a (100)-oriented ordered Ga0.25Al0.75 surface [Pm-3m, no. 221] was studied in r2SCAN+rVV10, where its surface energy γ equals 1.03 J m⁻².
The (10-1) surface of Sr2YNbO6 [P21/c] was studied in r2SCAN+rVV10, where its surface energy γ equals 1.36 J m⁻².
Within r2SCAN+rVV10, a (102)-oriented surface of HgBeSe2 (mercury beryllium selenide) [I-42d, no. 122] is found to have a surface energy γ of 0.46 J m⁻².
Within r2SCAN+rVV10, a (131)-oriented intermetallic Pd5Au surface [Cmmm, no. 65] is found to have a surface energy γ of 1.78 J m⁻².
Within r2SCAN meta-GGA, a (011)-oriented AsGePZn surface [I212121, no. 24] is found to have a surface energy γ of 0.83 J m⁻².
A (0001)-oriented surface of ScInS3 (scandium indium sulfide) [R3c, no. 161] was studied in r2SCAN meta-GGA, where its surface energy γ equals 0.40 J m⁻².
a (114)-oriented intermetallic KAgSn3 surface [I4mm, no. 107] was studied in r2SCAN meta-GGA, where its surface energy γ equals 0.46 J m⁻².
Within r2SCAN+rVV10, a (110)-oriented CClF3 surface [Cmc21, no. 36] is found to have a surface energy γ of 0.09 J m⁻².
a (010)-oriented intermetallic CoGa surface [P21, no. 4] was studied in r2SCAN meta-GGA, where its surface energy γ equals 1.53 J m⁻².
The (510) surface of Co3Ni7 [C2/m] was studied in r2SCAN meta-GGA, where its surface energy γ equals 2.18 J m⁻².
Within r2SCAN+U, a (11-21)-oriented α-quartz BeF2 surface [P3121, no. 152] is found to have a surface energy γ of 0.89 J m⁻².
Within r2SCAN meta-GGA, a (100)-oriented A15 Nb3Si surface is found to have a surface energy γ of 2.27 J m⁻².
a (150)-oriented intermetallic BaIn surface [Cmcm, no. 63] was studied in r2SCAN+rVV10 (remark: perhaps lowered by a distortion), where its surface energy γ equals 0.56 J m⁻².
The (10-12) surface of Ba3FeTa2O9 [P-3m1] was studied in r2SCAN meta-GGA, where its surface energy γ equals 1.11 J m⁻².
The (201) surface of NaSn3Se4 [Cmmm] was studied in r2SCAN+rVV10, where its surface energy γ equals 0.31 J m⁻².
a (01-14)-oriented intermetallic Co4Ni7Cu surface [P-3m1, no. 164] was studied in r2SCAN meta-GGA, where its surface energy γ equals 2.15 J m⁻².
Within DFT (PBEsol), a (110)-oriented surface of MgCrB4 (magnesium chromium boride) [Pbam, no. 55] is found to have a surface energy γ of 2.80 J m⁻².
a (331)-oriented antifluorite ORb2 surface was studied in r2SCAN+rVV10, where its surface energy γ equals 0.34 J m⁻².
Within r2SCAN meta-GGA, a (121)-oriented surface of SnWO4 (tin tungsten oxide) [Pnna, no. 52] is found to have a surface energy γ of 0.40 J m⁻².
Within r2SCAN+rVV10, the (01-18) surface of Pb3SnTe4 [R-3m] is found to have a surface energy γ of 0.32 J m⁻².
Within r2SCAN meta-GGA, a (11-22)-oriented surface of MgNb2N3 (magnesium niobium nitride) [P63/mcm, no. 193] is found to have a surface energy γ of 2.42 J m⁻².
a (010)-oriented intermetallic GdIr surface [Cmcm, no. 63] was studied in r2SCAN meta-GGA, where its surface energy γ equals 1.11 J m⁻².
Within r2SCAN+rVV10, the (310) surface of tetragonal InTe [I4/mcm] is found to have a surface energy γ of 0.35 J m⁻².
A (102)-oriented surface of AgZn2InTe4 (silver zinc indium telluride) [I-4, no. 82] was studied in r2SCAN+rVV10, where its surface energy γ equals 0.42 J m⁻².
Within r2SCAN meta-GGA, a (010)-oriented surface of Li2SnSe3 (lithium tin selenide) [Cc, no. 9] is found to have a surface energy γ of 0.40 J m⁻².
Within r2SCAN+rVV10, the (011) surface of Cd2P2O7 [P-1] is found to have a surface energy γ of 0.61 J m⁻².
Within r2SCAN meta-GGA, a (010)-oriented intermetallic MoRh2 surface [Pnma, no. 62] is found to have a surface energy γ of 2.64 J m⁻².
A (010)-oriented surface of ScTe5 (scandium telluride) [P-1, no. 2] was studied in r2SCAN meta-GGA, where its surface energy γ equals 0.14 J m⁻².
a (001)-oriented intermetallic LaIrCu surface [Imma, no. 74] was studied in r2SCAN meta-GGA, where its surface energy γ equals 1.14 J m⁻².
The (100) surface of LiSrAs [Pnma] was studied in r2SCAN+rVV10, where its surface energy γ equals 0.90 J m⁻².
Within r2SCAN meta-GGA, a (110)-oriented surface of ZnGa2S4 (zinc gallium sulfide) [P-42m, no. 111] is found to have a surface energy γ of 0.66 J m⁻².
Within r2SCAN meta-GGA, a (211)-oriented surface of SrNdInO4 (strontium neodymium indium oxide) [I4mm, no. 107] (remark: perhaps lowered by a distortion) is found to have a surface energy γ of 0.93 J m⁻².